{"compound": "cristobalite-like germanium diselenide", "space_group": "I4̄2d, no. 122", "system": "nitrogen incorporated on the selenium sublattice (N_Se)", "method": "DD-RSH-CAM", "remark": "a lower state may be missing; this method missed its lab check on levels", "300 K emission peak width (FWHM) for capture of a CBM electron by the 0 charge state [eV]": 0.44}
{"compound": "tetragonal hafnium orthosilicate", "space_group": "I4₁/amd, no. 141", "system": "lanthanum incorporated on the hafnium sublattice (La_Hf)", "method": "DD-RSH-CAM", "remark": "may be too shallow; a charge may not be stable; this method missed its lab check on levels", "300 K emission peak width (FWHM) for capture of a CBM electron by the 0 charge state [eV]": 0.84}